| Compound | Symmetry | Method | Result |
|---|---|---|---|
| HgSO4 | Pmn21 | r2SCAN meta-GGA | conduction-band density-of-states effective mass 0.39 m_e; conduction band effective density of states Nc at 300 K 6e+18 cm^-3; energy offset of the second conduction band from the first 1.06 eV; effective mass of holes 1.5 m_e; hole density-of-states effective mass 7.2 m_e; effective density of states for holes at T = 300 K 4.9e+20 cm^-3 |
| Y4IrAl12 | Im-3m | r2SCAN meta-GGA | 4d-projected local density of states at the Fermi level per eV per yttrium atom 0.38; 5d-projected local density of states at the Fermi level per eV per iridium atom 0.20; 3p-projected local density of states at the Fermi level per eV per aluminum atom 0.17 |
| Rb4HgBi2 | R-3m, #166 | r2SCAN+rVV10 | formation enthalpy -0.48 eV atom⁻¹ |
| Ni2GaO4 | Fd-3m, #227 | HSE06 hybrid DFT | max abs(m) in Ni atomic spheres 1.48 Bohr magnetons |
| CuMg2WO6 | P21/c | r2SCAN+U | net spin moment 0.00 μB/atom |
| Rb2SrCeTe4 | P2/m, #10 | HSE06 hybrid DFT | calculated energy gap 1.15 eV |
| CaInSn2 | P4/mmm, #123 | r2SCAN meta-GGA | volume 26.3 Å³/atom |
| Ca3Zn2Ga | P4/mmm, #123 | r2SCAN meta-GGA | mean Ca Bader volume 15.2 Å³; mean Zn Bader volume 32.9 Å³; mean Ga Bader volume 34.6 Å³ |
| Ti4NiIr3 | I4/mmm, #139 | r2SCAN meta-GGA | d ln M/d ln V 9.51; hydrostatic bulk modulus 217 GPa |
| Sr2NiPt | Amm2, #38 | r2SCAN meta-GGA | calculated energy gap 0.00 eV |
| CsNaPaBr6 | P-31c | r2SCAN+rVV10 | protactinium site moment 0.97 Bohr magnetons |
| Y4Rh | I4/m, #87 | r2SCAN meta-GGA | volume 28.1 Å³/atom |